* YNiB₄ (No. 139), r2SCAN-relaxed structure: LAK (ρ₀λ)_a, constant mean free path 23.4 ×10⁻¹⁶ Ω m², ρλ along the c axis at constant λ 21.5 ×10⁻¹⁶ Ω m², resistivity-mean free path product ρλ in the constant-λ approximation (from the orientationally averaged conductivity) 22.7 ×10⁻¹⁶ Ω m²
* LiIr₃ (No. 44), r2SCAN-relaxed structure, a < c < b: DFT-HSE06 (ρ₀λ)_a, constant mean free path 5.58 ×10⁻¹⁶ Ω m², resistivity–mean free path product for transport along b, constant-λ approximation 11.4 ×10⁻¹⁶ Ω m², ρλ along the c axis at constant λ 8.95 ×10⁻¹⁶ Ω m², resistivity-mean free path product ρλ in the constant-λ approximation (from the orientationally averaged conductivity) 7.93 ×10⁻¹⁶ Ω m²
* L12 VRh₃, r2SCAN-relaxed structure: r2SCAN with spin–orbit coupling resistivity–mean free path product, constant-λ approximation 9.35 ×10⁻¹⁶ Ω m²
* LaRh (Cmcm), r2SCAN structure, axes a < c < b: DFT-HSE06 (ρ₀λ)_a, constant mean free path 30.6 ×10⁻¹⁶ Ω m², resistivity–mean free path product for transport along b, constant-λ approximation 40.1 ×10⁻¹⁶ Ω m², ρλ along the c axis at constant λ 22.4 ×10⁻¹⁶ Ω m², resistivity-mean free path product ρλ in the constant-λ approximation (from the orientationally averaged conductivity) 29.3 ×10⁻¹⁶ Ω m²
* LaAuAl (No. 62), r2SCAN-relaxed structure, b < c < a: DFT-r2SCAN (ρ₀λ)_a, constant mean free path 16.8 ×10⁻¹⁶ Ω m², resistivity–mean free path product for transport along b, constant-λ approximation 17.2 ×10⁻¹⁶ Ω m², ρλ along the c axis at constant λ 21.0 ×10⁻¹⁶ Ω m², resistivity-mean free path product ρλ in the constant-λ approximation (from the orientationally averaged conductivity) 18.2 ×10⁻¹⁶ Ω m²
* hexagonal PtPb, r2SCAN-relaxed structure: DFT-HSE06 (ρ₀λ)_a, constant mean free path 8.58 ×10⁻¹⁶ Ω m², ρλ along the c axis at constant λ 18.7 ×10⁻¹⁶ Ω m², resistivity-mean free path product ρλ in the constant-λ approximation (from the orientationally averaged conductivity) 10.5 ×10⁻¹⁶ Ω m²
* AuCd-type MoPt, relaxed using the r2SCAN functional, b the shortest axis and c the longest: DFT-HSE06 (ρ₀λ)_a, constant mean free path 9.55 ×10⁻¹⁶ Ω m², resistivity–mean free path product for transport along b, constant-λ approximation 7.92 ×10⁻¹⁶ Ω m², ρλ along the c axis at constant λ 25.2 ×10⁻¹⁶ Ω m², resistivity-mean free path product ρλ in the constant-λ approximation (from the orientationally averaged conductivity) 11.1 ×10⁻¹⁶ Ω m²
* CsCl-type RuAl: DFT-r2SCAN (remark: not checked against measurements) resistivity–mean free path product, constant-λ approximation 5.57 ×10⁻¹⁶ Ω m²